Simulation summary

[DFT (r2SCAN)] Al2GaInCu4O8 (P2/m) (remark: doubtful: it includes the strain energy of another functional's geometry): alloy formation enthalpy from the Pnnm parent compounds Cu2InAlO4 and Cu2GaAlO4 = 18.80 meV per atom